According to TPSS, K2Zr2O5 [#12] has a ΔEf of -2.8 eV/atom.
According to DFT (PBEsol), ordered Sn0.1Ge0.3Si0.6 [#44] has a ΔEf of 0.1 eV/atom.